{"formula": "Ti₃RhPt₂", "case": "(110)-oriented film, about 8 Å thick ({110} on the underlying tetragonal axes)", "xc": "optPBE-vdW", "DOS within ~0.2 eV of E_F [states/eV per atom]": 1.389}